DFT results

Calculations on FrCs3H4O4 (space group No. 1) with r2SCAN yield a me* of 0.35 mₑ.
Calculations on KNaZnSe2 (space group No. 15) with r2SCAN+D3(BJ) yield a me* of 0.24 mₑ.
With PBEsol, we obtain for Cs2SrSn2S4 (space group No. 12) a me* of 0.41 mₑ.
Calculations on BaSr2CaO4 (space group P4/mmm) with HSE06 yield a me* of 0.52 mₑ.